DFT results

compound, space group, system, theory, remark, result
amorphous In-Ga-Zn oxide (In:Ga:Zn = 3:1:1), -, "O atom (bonded to 4 In at 2.12 to 2.27 Å), defect-free, quenched sample 1", HSE06 on r2SCAN geometries, such values missed their lab check; a learned potential made the glass, ¹⁷O NMR quadrupolar coupling parameter C_Q 2.28 MHz
wurtzite AlN with C on 4.17% of the anion sites and O on 4.17% of the anion sites, -, "stress-free, Al48C2N44O2 cell", LDA, -, "low-frequency dielectric constant for E ⊥ c, clamped cell 8.27; static dielectric tensor component ε33 at fixed strain 10.01"
beta-silicon nitride, "P6_3/m, No. 176", "defect pair of a substitutional phosphorus impurity at the silicon site and the nitrogen vacancy, charge +2, on the N site with 3 Si at 1.73 to 1.74 Å, atom: P with 3 N at 1.68 to 1.72 Å, part of the defect", r2SCAN, the vacancy's electrons may be shared out unevenly, net Bader charge on P in the ground state 2.26 e
(0001) surface of graphite, -, "one impact of a neutral 5 eV Ar atom, θi = 60° from the normal, impact parameters b1 = 1.62 Å and b2 = 0.99 Å (both top-layer C), Ts = 0 K", r2SCAN molecular dynamics, "the total energy wasn't well conserved; the error in the total energy is over a tenth of the energy lost; one trajectory, not a mean", residual kinetic energy of the retained atoms when the run ends at 239 fs 1.00 eV; increase in potential energy at the end of the 239 fs run 0.10 eV; final energy loss to the surrounding solid through damping after 239 fs 0.35 eV
antipolar orthorhombic (Pbca) HfO2 with Ce on 6.25% of the cation sites, -, "clamped to the polar phase's (111) plane at +3% biaxial strain, in its own lowest orientation, one quasi-random Hf30Ce2O64 cell", HSE06 on r2SCAN+rVV10 geometries, not checked against measurements, "highest occupied level relative to that of the polar Pca2_1 film, aligned at the anions -0.03 eV; conduction band minimum relative to that of the polar Pca21 film (aligned at the anions) -0.09 eV"
4H-silicon carbide, -, "carbon–silicon divacancy, 4H polytype, charge -1, spin 1/2, on the quasi-cubic site of C and the quasi-cubic site of Si, about Cs symmetry, nucleus: Si with 4 C at 1.78 to 1.91 Å, 3.69 Å from the atom with the most spin, mean of 2 alike", HSE06, -, Voronoi spin population of the atom -0.001 electrons; site-projected net spin of p character (PAW sphere) -0.001 electrons; d-projected spin magnetization within the atom's PAW sphere 0.001 electrons
amorphous In-Ga-Zn oxide (In:Ga:Zn = 2:1:1), -, "O atom (bonded to 2 Ga and 1 Zn at 1.88 to 1.95 Å), defect-free, quenched sample 7", r2SCAN with semicore states, "such values missed their lab check; a learned potential made the glass; the sign means little, as η is near 1", ¹⁷O NMR quadrupolar coupling parameter C_Q -3.16 MHz
dissociative ionization of gaseous Ti(NH3) by electron impact yielding Ti⁺ + NH3 + 2 e⁻, -, -, ωB97M-V//ωB97X-D3(BJ), "not checked against measurements; unsure, as CCSD(T) disagrees", thermochemical onset at 0 K 7.22 eV